Computed values

1. NaBaY(BO$_3$)$_2$ (R$\bar{3}$): r2SCAN average electron effective mass 0.53 m0
2. C$_{15}$H$_{19}$NO$_3$S (P$\bar{1}$): r2SCAN+rVV10 shifted to the HSE06 gap optical absorption edge at 1 μm⁻¹ (direct transitions only) 4.79 eV, calculated absorption threshold measured from the band-gap energy 0.04 eV, optical absorption edge at 10 μm⁻¹ (direct transitions only) 5.10 eV, linear absorption coefficient (direct transitions, 589 nm) 0.00 per μm, theoretical maximum power conversion efficiency of a 0.5 μm thick solar cell from direct absorption 0.0 %
3. K2CuH2F8 (P21/c): r2SCAN m$_e$*[100] 19 m0
4. Rh$_2$FeGa (Fm$\bar{3}$m): r2SCAN average volume of rhodium atoms by Bader partitioning 16.3 Å³, average volume of iron atoms by Bader partitioning 10.0 Å³, average volume of gallium atoms by Bader partitioning 11.1 Å³
5. YPu$_2$I$_6$ (C2/m): r2SCAN+rVV10 calculated band-gap energy (incl. SOC) 0.00 eV
6. La$_8$GeP$_5$ (I$\bar{4}$): r2SCAN+rVV10 centroid of the occupied Ge 4p PDOS (E$_F$ = 0) -1.58 eV, P 3p orbital occupancy per atom 3.7, centroid of the occupied P 3p PDOS (E$_F$ = 0) -2.77 eV
7. Zr2VFe5B2 (P4/mbm): r2SCAN EFG V$_{zz}$ (Zr) 5.31 ×10²¹ V/m², η of the EFG at Zr 0.97, absolute value of eQV_zz/h at the zirconium nucleus 22.6 MHz, max. NQR freq. (Zr) 6.01 MHz, EFG V$_{zz}$ (V) -1.19 ×10²¹ V/m², η of the EFG at V 0.09
8. Ca4Pt3Ge (Pmm2): r2SCAN average volume of calcium atoms by Bader partitioning 14.5 Å³, average volume of platinum atoms by Bader partitioning 34.3 Å³, average volume of germanium atoms by Bader partitioning 29.8 Å³
9. AgAlSiS$_4$ (I$\bar{4}$): HSE06 calculated direct gap E$_g$^dir 4.27 eV, calculated band-gap energy (incl. SOC) 4.01 eV
10. ZrNbRu2 (P4/mmm): r2SCAN saturation magnetization 0.061 T, DOS spin polarization at E$_F$ 49 %
11. Sr$_2$Pt$_3$InSi$_4$ (P$\bar{4}$m2): r2SCAN absolute value of eQV_zz/h at the indium nucleus 163 MHz, max. NQR freq. (In) 27.2 MHz
12. Mg$_5$In$_6$Sn (Immm): r2SCAN orbital-resolved DOS at E$_F$ for In 5s (eV⁻¹ per In atom) 0.11, orbital-resolved DOS at E$_F$ for In 5p (eV⁻¹ per In atom) 0.39, orbital-resolved DOS at E$_F$ for Sn 5s (eV⁻¹ per Sn atom) 0.098, orbital-resolved DOS at E$_F$ for Sn 5p (eV⁻¹ per Sn atom) 0.42